First-principles data

Within PBEsol+DMFT, full-Heusler TaRu$_{2}$Al is found to have a largest local d moment surviving at long times in the paramagnet of 0.071 μB and a largest unscreened (instantaneous) d-shell local moment of 1.431 μB.
Within PBEsol+DMFT, Nb substituting for V in Ti3VC2N2 (space group P4/mmm) (1 in 4) is found to have a largest local d moment surviving at long times in the paramagnet of 0.339 μB and a largest unscreened (instantaneous) d-shell local moment of 1.778 μB.
Within PBEsol+DMFT, an O-for-N substitution (site 1 of 2) in Mn4 N3 Zn1 (space group P6$_{3}$/mmc, no. 194) (5.56% O doping) is found to have a largest local d moment surviving at long times in the paramagnet of 4.261 μB and a largest unscreened (instantaneous) d-shell local moment of 4.359 μB.
Within PBEsol+DMFT, Co1 Fe6 Mn1 (space group I4/mmm, no. 139) is found to have a largest local d moment surviving at long times in the paramagnet of 2.141 μB and a largest unscreened (instantaneous) d-shell local moment of 2.805 μB.
Within PBEsol+DMFT, Ni2 Pd1 Pt1 (space group R3m, no. 160) is found to have a largest local d moment surviving at long times in the paramagnet of 0.623 μB, a largest unscreened (instantaneous) d-shell local moment of 1.060 μB and a mass enhancement factor of 2.588.
A Na-for-Fe substitution in L12 Fe$_{3}$Pt (substitution level 1/24) was studied in PBEsol+DMFT, where its largest local d moment surviving at long times in the paramagnet equals 2.539 μB and its largest unscreened (instantaneous) d-shell local moment equals 2.784 μB.
A neutral Cr vacancy in CrCuAl2 (space group P4/mmm) (32-atom cell) was studied in PBEsol+DMFT, where its largest local d moment surviving at long times in the paramagnet equals 2.385 μB and its largest unscreened (instantaneous) d-shell local moment equals 2.919 μB.
Within PBEsol+DMFT, a neutral Ti-on-Cr antisite in Cr3 Ga1 Se8 Ti1 (space group R3m, no. 160) (periodic cell with 26 atoms) is found to have a largest local d moment surviving at long times in the paramagnet of 3.197 μB and a largest unscreened (instantaneous) d-shell local moment of 3.415 μB.
Within PBEsol+DMFT, Heusler MnRu2Ga (space group Fm-3m) (remark: not the ground state) is found to have a largest local d moment surviving at long times in the paramagnet of 2.843 μB and a largest unscreened (instantaneous) d-shell local moment of 3.167 μB.
Within PBEsol+DMFT, a Cr-for-Mn substitution (next to 4 Co and 4 Mn) in inverse Heusler Mn$_{2}$CoGa (substitution level 1/16) is found to have a largest local d moment surviving at long times in the paramagnet of 2.616 μB and a largest unscreened (instantaneous) d-shell local moment of 3.002 μB.
A nanosheet of copper metagermanate (CuGeO$_{3}$) (space group C2/m, no. 12) (number of layers: 2) was studied in PBEsol+DMFT (remark: not the ground state), where its largest local d moment surviving at long times in the paramagnet equals 0.871 μB and its largest unscreened (instantaneous) d-shell local moment equals 0.948 μB.
A Co-for-Se substitution in beta-indium(II) selenide (25% Co doping) was studied in PBEsol+DMFT, where its largest local d moment surviving at long times in the paramagnet equals 0.079 μB and its largest unscreened (instantaneous) d-shell local moment equals 1.240 μB.
Ca3 Co1 Mn1 O6 (space group R$\bar{3}$c, no. 167) was studied in PBEsol+DMFT, where its largest local d moment surviving at long times in the paramagnet equals 2.926 μB and its largest unscreened (instantaneous) d-shell local moment equals 3.113 μB.
Within PBEsol+DMFT, La2 Mn1 Ni1 O6 (space group P2$_{1}$/c, no. 14) is found to have a largest local d moment surviving at long times in the paramagnet of 2.946 μB and a largest unscreened (instantaneous) d-shell local moment of 3.141 μB.
A neutral vacant Al site (10-fold site) in Al8 Ca1 Fe4 (space group I4/mmm, no. 139) (periodic cell with 26 atoms) was studied in PBEsol+DMFT, where its largest local d moment surviving at long times in the paramagnet equals 1.276 μB and its largest unscreened (instantaneous) d-shell local moment equals 2.065 μB.
Within PBEsol+DMFT, Au2 O5 Ru1 (space group I4mm, no. 107) is found to have a largest local d moment surviving at long times in the paramagnet of 0.000 μB, a largest unscreened (instantaneous) d-shell local moment of 1.513 μB and a mass enhancement factor of 1.008.